DFT results

Compound, Symmetry, Functional, Result, lab value
paratellurite (TeO₂), -, r2SCAN, density 5.87 g/cm³; energy above competing phases -63 meV/atom; cohesive energy 3.71 eV/atom, "density 6 g/cm³ (paratellurite, 293 K), cohesive energy 3.57 eV per atom (heats of formation)"
BaLuTa2N5, P4/mmm, r2SCAN, density 9.99 g/cm³; cohesive energy 6.59 eV/atom; states at Fermi level 0.06 per eV per atom, -
ScZr2Cl3, C2/m, r2SCAN+D4, density 4.03 g/cm³; energy above competing phases 32 meV/atom; states at Fermi level 0.09 per eV per atom, -
jacutingaite-type HgPd₂Se₃, -, r2SCAN, density 8.50 g/cm³; states at Fermi level 0.138 per eV per atom, -
KMoO₃, #221, r2SCAN+U, density 5.01 g/cm³; energy above competing phases 62 meV/atom; states at Fermi level 0.20 per eV per atom, -
Cs2AgSr2I5, P4/mmm, rev-vdW-DF2, density 4.25 g/cm³; energy above competing phases 182 meV/atom, -
Zr₂Ni₉Ir, #115, r2SCAN, density 10.05 g/cm³; energy above competing phases 0 meV/atom; cohesive energy 5.37 eV/atom; states at Fermi level 0.59 per eV per atom, -
YNiB₂, #62, r2SCAN, density 6.01 g/cm³; energy above competing phases 121 meV/atom; cohesive energy 5.78 eV/atom; states at Fermi level 0.51 per eV per atom, -